Calculations on Al3 Ni1 Pd1 Pt1 Zr3 (P-6, hexagonal) with LDA (remark: doubtful: it includes the strain energy of another functional's geometry) yield a Zr3Pt2NiAl3–Zr3Pd2NiAl3 mixing energy (P-62m endmembers as reference) of -1.298 meV atom⁻¹.